Computed values

NaAgIBr (R3m) by DFT-PBE (remark: doubtful) => hole mass (harmonic mean over directions) 0.903 m_e
Ga₂SiO₅ (Pnnm), (010) plane strained biaxially by -0.5% by DFT-PBE (remark: doubtful) => hole mass (harmonic mean over directions) 4.428 m_e
SrCaSn₂O₆ (I4̄2m) by vdW-DF-C09 (remark: doubtful) => hole mass (harmonic mean over directions) 1.530 m_e
Sr₂SnTiO₆ (P4/mmm), under an applied pressure of 12 GPa by DFT (LDA) => hole mass (harmonic mean over directions) 1.032 m_e
InGa₅N₆ (P3m1) by DFT-PBEsol => hole mass (harmonic mean over directions) 0.528 m_e
BaZrSn₂O₇ (Imma) by DFT-PBEsol => hole mass (harmonic mean over directions) 1.018 m_e
Ge6SSe3Te2 (Cm) by DFT-PBE => hole mass (harmonic mean over directions) 0.094 m_e
SrPbTi₂O₆ (P4/mmm), with the lattice vectors of SrPbSn₂O₆ by optB88-vdW (remark: doubtful) => hole mass (harmonic mean over directions) 1.614 m_e
gamma-P₃N₅, (001) plane strained biaxially by +1.2% by revTPSS => hole mass (harmonic mean over directions) 0.996 m_e
CaCO₃ (Pnma), -2% strain applied along the [001] axis by DFT-PBE (remark: doubtful) => hole mass (harmonic mean over directions) 2.886 m_e
CdScS2Cl (P2/m) by DFT-r2SCAN => hole mass (harmonic mean over directions) 0.552 m_e
BaSrHfSnO₆ (F4̄3m) by DFT-PBEsol (remark: doubtful) => hole mass (harmonic mean over directions) 1.157 m_e
GaNbC₂ (P6₃mc), (112̄0) plane strained biaxially by +1.5% by DFT-PBEsol (remark: doubtful: the gap is so narrow that the bands may be inverted) => hole mass (harmonic mean over directions) 0.776 m_e
MgSnZn₂O₄ (P4̄2m), -0.8% strain applied along the [001] axis by mBJ (remark: doubtful) => hole mass (harmonic mean over directions) 1.962 m_e
KAu3S2 (C2/m), on the lattice of RbAu3S2 by DFT-PBE => hole mass (harmonic mean over directions) 1.503 m_e
BaTiO₃ (I4/m) by DFT-r2SCAN => hole mass (harmonic mean over directions) 2.243 m_e
OsSe2 (Pnnm), on the lattice of FeSe2 by DFT-PBEsol => hole mass (harmonic mean over directions) 0.479 m_e
Ga₂Al₂SiO₈ (Cm), (001) plane strained biaxially by +1.5% by DFT (LDA) => hole mass (harmonic mean over directions) 3.453 m_e
RbGeBrI₂ (Cm), +2.4% strain applied along the [001] axis by PBE+D3(BJ) => hole mass (harmonic mean over directions) 0.147 m_e
Rb₂CsScF₆ (I4/m) by DFT-PBEsol (remark: doubtful) => hole mass (harmonic mean over directions) 3.612 m_e
Mg2ZnO3 (P-3m1), +3% uniaxial strain along [0001] by mBJ => hole mass (harmonic mean over directions) 1.351 m_e
GeSe, isolated sheet by revTPSS => hole mass (harmonic mean over directions) 0.114 m_e
InGa₇Se₇S (P3m1), under +1.5% shear between [11̄00] and [0001] by DFT (LDA) => hole mass (harmonic mean over directions) 0.244 m_e
Mg5Zn2O7 (R-3m) by DFT-PBEsol => hole mass (harmonic mean over directions) 1.091 m_e
MgCd2ZnS4 (P3m1), +1.6% uniaxial strain along [11-20] by mBJ => hole mass (harmonic mean over directions) 0.811 m_e
Pb₂AlNbO₆ (Amm2) by DFT-PBEsol => hole mass (harmonic mean over directions) 0.456 m_e
GaPO₄ (I4̄) by DFT-PBE (remark: doubtful) => hole mass (harmonic mean over directions) 5.046 m_e
Y2Sc5GaN8 (C222) by DFT-PBEsol (remark: doubtful: the gap is so narrow that the bands may be inverted) => hole mass (harmonic mean over directions) 0.323 m_e
HfSiC₂ (P3m1) by DFT-PBE => hole mass (harmonic mean over directions) 0.550 m_e
RbLiTa₂O₆ (Fm3̄m) by DFT-PBEsol (remark: doubtful) => hole mass (harmonic mean over directions) 1.533 m_e
Ge3Si3N8 (R3) by optB88-vdW (remark: doubtful) => hole mass (harmonic mean over directions) 1.512 m_e
ZrSSe, sheet, +1.6% biaxial strain in its plane by GFN1-xTB (tight binding) => hole mass (harmonic mean over directions) 0.523 m_e, energy relative to the unstrained cell 4.287 meV/atom, mean in-plane stress, positive in tension 0.980 N/m